crystal; space group; system; method; remark; result
Ni3Co3Ge2Si4; No. 6; -; r2SCAN; -; density of states within about 0.4 eV of the Fermi level 0.499 states/eV per atom
C7H8As2O2; No. 9; -; PBEsol+D3(BJ); -; calculated smallest direct gap 0.634 eV
PbY2Si; No. 38; -; HSE12; -; calculated band gap 0.00 eV
Mn4C2PSe; No. 187; -; PBEsol; without LO-TO splitting; highest zone-center phonon 607 cm-1
Fe2K6O5; No. 8; -; PBEsol; -; largest spin moment on one atom 3.179 μB
Sb4Se3; No. 166; -; r2SCAN; -; formation energy -0.18 eV/atom
Al2CdTe4; No. 111; -; LDA; -; "hole mass (harmonic mean over directions) 0.551 m_e; shear modulus (Hill average) 17.97 GPa; Young's modulus (Hill average) 46.43 GPa; elastic constant C11 54.97 GPa; elastic constant C12 37.71 GPa"
AgFr2Cl6; No. 225; pressure: 3 GPa; PBEsol; -; density of states within about 0.2 eV of the Fermi level 0.329 states/eV per atom
Pd4MnSc5; No. 123; spins antiparallel between neighbouring (100) planes; PBEsol; doubtful; "largest spin moment on one atom 1.355 μB; energy relative to the ferromagnetic start 19.87 meV per Mn atom"
C34H20F4O2; No. 2; pressure: 3 GPa; r2SCAN+D3(BJ); doubtful; electron effective mass 1.93 m_e
Ga8N3As4Sb; P3m1; -; MACE-MPA-0 (machine-learned potential); -; volume 19.5 Å³/atom
Ge2H4O2SSe; No. 7; -; RS-DDH; -; calculated band gap 4.03 eV
U4Te3O4; No. 139; -; PBEsol; -; magnetic moment 0.90 μB/atom
GeCSi6; Cmm2; -; OFR2; doubtful: it includes the strain energy of another functional's geometry; formation energy 0.27 eV/atom
C7H6N4Se3; No. 2; -; rVV10; -; formation energy 0.11 eV/atom
NiTa3; No. 223; with the lattice vectors of Ta3Ru; OFR2; -; magnetic moment 0.00 μB/atom